According to HSE06-D3(BJ)//r2SCAN+rVV10, butanoic acid adsorbed on amorphous SiO2 film surface with an areal OH density of 4.1/nm² (lateral cell area: 1.45 nm²) (remark: not checked against measurements; one patch of a glass that a learned potential made; the slab has a lower form) has a ΔE_ads for the molecularly adsorbed state (negative = stable) of -1.36 eV.